W (110), bare, inhibitor layer of CF3COOH (bound by CF3COOH → C2OF3* + O* + ½ H2), lateral cell area 1.48 nm², 0.7 molecules per square nanometre by r²SCAN+rVV10 (remark: the first product reacted further) → electron work function 5.10 eV
RhSi in P2₁3, cubic, substrate-free layer, 0.54 nm thick, parallel to the (111) plane, 8-atomic-layer slab, asymmetrically terminated, top ending in Rh and truncated 0.81 Å above the next Si layer by RPBE on rescaled r²SCAN geometries (remark: this method missed its lab check on elements' work functions) → mean work function φ (upper and lower surfaces) 4.69 eV